Compound  Symmetry  Theory  Remark  Enthalpy of mixing ΔH_mix from the Pm-3m end members Ni3Fe and Pd3Fe [meV/atom]
NiPd2Fe intermetallic  P4/mmm  TM  doubtful: it includes the strain energy of another functional's geometry  31.60